Within HSE06, a neutral Hf monovacancy (VHf) in Mg2HfGa5 (P-1) (32-atom cell, chemical potentials of the pure elements) (remark: doubtful: it includes the strain energy of another functional's geometry) is found to have an E_form of 1.71 eV. A neutral Cu monovacancy (VCu) (site 3 of 3) in CoNi3Cu4 (Cmm2) (32-atom cell, chemical potentials of the pure elements) was studied in r2SCAN (remark: doubtful), where its E_form equals 1.44 eV. A neutral Pd monovacancy (VPd) (11-fold site) in Pd5SnGe (P4/mmm) (28-atom cell, chemical potentials of the pure elements) was studied in r²SCAN+D3(BJ)-ATM, where its E_form equals 1.52 eV. Within r²SCAN+D3(BJ), a neutral Se vacancy (site 5 of 7) in Hf3SnSSe7 (P3m1) (36-atom cell, from the pure elements) is found to have an E_form of 4.09 eV. A neutral Te vacancy (site 1 of 2) in Y4SnPTe2 (P2/m) (32-atom cell, from the pure elements) was studied in r2SCAN, where its E_form equals 4.31 eV. A neutral H interstitial in YPd7 (Fm-3m) (32-atom cell, Pd-rich) was studied in r²SCAN+SOC (remark: doubtful: it includes the strain energy of another functional's geometry), where its E_form equals -0.27 eV. Within optB88-vdW, neutral interstitial Sn (Sn_i) in NiSn2 (Fm-3m) (Sn-rich environment, 24 atoms per supercell) (remark: doubtful) is found to have an E_form of 3.17 eV. Within PET-OMat-S (machine-learned potential), a neutral Zn monovacancy (VZn) in Au6ZnGa (C2/m) (32-atom cell, chemical potentials of the pure elements) is found to have an E_form of 0.27 eV. Within PBEsol, a neutral Pd monovacancy (VPd) in BaPtPd2 (C2/m) (36-atom cell, chemical potentials of the pure elements) is found to have an E_form of 1.54 eV. Within PBEsol+D3(BJ), a neutral As monovacancy (VAs) (site 2 of 4) in Ga3PAs2 (Pm) (24-atom cell, chemical potentials of the pure elements) is found to have an E_form of 2.94 eV. Within HSE06, a neutral Al-on-C antisite (AlC) in Ti8AlC4 (C2/m) (26-atom cell, chemical potentials of the pure elements) (remark: doubtful: it includes the strain energy of another functional's geometry) is found to have an E_form of 5.66 eV. Within r2SCAN, a neutral Pt vacancy (site 1 of 3) in Ba2Pt5Ga4 (Fmmm) (33-atom cell, from the pure elements) is found to have an E_form of 2.00 eV. Neutral interstitial P (P_i) in In4PAsSb2 (I-42m) (32-atom cell, chemical potentials of the pure elements) was studied in PET-OMat-S+D3(BJ) (machine-learned potential) (remark: doubtful), where its E_form equals 1.89 eV. A neutral Ga monovacancy (VGa) (site 2 of 3) in Ga3AlN4 (R3m) (32-atom cell, chemical potentials of the pure elements) was studied in HSE06, where its E_form equals 7.46 eV. Within r2SCAN, a neutral Te monovacancy (VTe) in BaGa2Se2Te2 (Cccm) (42-atom cell, chemical potentials of the pure elements) is found to have an E_form of 2.45 eV. A neutral Sr interstitial in Sr4RuFeO8 (Cmmm) (28-atom cell, from the pure elements) was studied in PBEsol (remark: doubtful), where its E_form equals 1.73 eV. Within r²SCAN-L, a neutral N interstitial defect (N_i) in HfPt7 (C2/m) (Pt-rich environment, 32 atoms per supercell) (remark: doubtful: it includes the strain energy of another functional's geometry) is found to have an E_form of 2.86 eV. Within TM, a neutral Co monovacancy (VCo) in Mg2Co3Ga (R-3m) (24-atom cell, chemical potentials of the pure elements) (remark: doubtful: it includes the strain energy of another functional's geometry) is found to have an E_form of 1.63 eV. A neutral Li monovacancy (VLi) in Na2LiRhH6 (Fm-3m) (40-atom cell, chemical potentials of the pure elements) was studied in PBEsol, where its E_form equals 3.20 eV. Within LDA, a neutral H interstitial defect (H_i) in Sc5Sn3 (P6_3/mcm) (Sn-rich environment, 32 atoms per supercell) (remark: doubtful: it includes the strain energy of another functional's geometry) is found to have an E_form of -1.04 eV. Within r2SCAN, a neutral C interstitial defect (C_i) in La2Pd5P2 (P4/mmm) (36-atom cell, chemical potentials of the pure elements) is found to have an E_form of 1.62 eV. Within PBEsol, a neutral Ge monovacancy (VGe) in Cr4InGeC2 (P-6m2) (32-atom cell, chemical potentials of the pure elements) is found to have an E_form of 1.51 eV. Within MACE-MPA-0 (machine-learned potential), a neutral O interstitial in PtZn3 (Pm-3m) (32-atom cell, Pt-rich) is found to have an E_form of -1.87 eV. Within HSE06, a neutral Sb interstitial in BaMoSbO6 (P312) (27-atom cell, from the pure elements) (remark: doubtful: it includes the strain energy of another functional's geometry) is found to have an E_form of 4.03 eV.